Calculated properties

DFT (PBEsol) predicts that rhombohedral InGa2SbN4 (space group R3m) (remark: doubtful: two programs disagree under PBEsol) has an energy of formation of 0.05 eV/atom.